Zn₆S₂Te₃Se (P1), external pressure of 1 GPa by DFT (PBEsol) => directional harmonic mean hole mass ⟨1/mh*⟩⁻¹ 0.261 m0
RuGaCl₆ (R3̄) by HSE03 => maximum local spin moment 0.850 Bohr magnetons
15R-SiC (R3m) by BLYP => theoretical Eg^dir 3.560 eV [experimental value: SiC (cubic, F-43m): smallest direct gap 6.0 eV (300 K)]
Fe₂PtCu₈ (C2/m) by PBEsol+DMFT => largest long-lived d-shell local moment in the paramagnetic state 2.385 Bohr magnetons, maximum equal-time d-shell moment 2.632 Bohr magnetons
Sc₂SnO (P6₃/mmc) by r2SCAN meta-GGA => electronic density of states near the Fermi level (within about 0.2 eV) 0.451 states/eV per atom
FeTi₂Si₂ (Immm), sheared by +4.5% between the [001] and [010] axes by HSE06 hybrid DFT => theoretical bandgap energy 0.00 eV
CdHg₃STe₃ (Amm2) by DFT (PBEsol) => compression modulus 45 GPa
RbAgC₂N₂ (R3̄m) by HSE06 hybrid DFT => onset energy of strong light absorption (abs. coeff. 10/μm) 5.082 eV, R(589 nm) 4.736 %, index of refraction at 589 nm 1.556, Im(ñ) at 589 nm 0.000, index of refraction at 193 nm 1.917, Im(ñ) at 193 nm 0.199
Ta₈Ge (I4/mmm), constrained to the Ta₈In lattice by PET-OMat-S (machine-learned potential) => VRH shear modulus G 39.80 GPa, isotropic Young's modulus in the Voigt–Reuss–Hill (VRH) scheme 109.8 GPa, elastic stiffness coefficient c11 177.9 GPa, elastic stiffness coefficient c12 150.3 GPa, elastic stiffness coefficient c13 123.2 GPa, elastic stiffness coefficient c33 217.6 GPa
ScVSb (I4/mmm) by DFT (PBEsol) => atomic volume 18.9 Å³/atom
Sc2GeO5 (C2/c) by DFT (PBEsol) => wavenumber of the lowest-lying optical phonon at the Brillouin zone centre (negative if imaginary) 92.18 cm^-1, average high-frequency dielectric constant 3.991, long-wavelength index of refraction (isotropic average) 1.998
Os₄Pt₅ (I4/mmm) by r2SCAN meta-GGA => atomic volume 14.7 Å³/atom
Sn2Ge3Se5 (Immm), +3% biaxial strain in the (001) plane by r2SCAN meta-GGA => length of lattice vector a 4.195 Å, cell length b 5.971 Å, cell length c 20.16 Å, mass per unit volume 5.592 g/cm^3, mean nearest-neighbour (NN) spacing 2.871 Å, minimum distance from Ge to its nearest neighbors 2.840 Å
Ta₂CrAg (P4/mmm) by AM05 (remark: doubtful: it includes the strain energy of another functional's geometry) => enthalpy of formation 0.21 eV/atom
NiZnSi₆N₆ (Fm3̄m) by PBEsol+DMFT => largest long-lived d-shell local moment in the paramagnetic state 0.000 Bohr magnetons, maximum equal-time d-shell moment 0.745 Bohr magnetons
NbZrV₂Se₈ (P2/m), external pressure of 1 GPa by r2SCAN+D3(BJ) => atomic volume 21.3 Å³/atom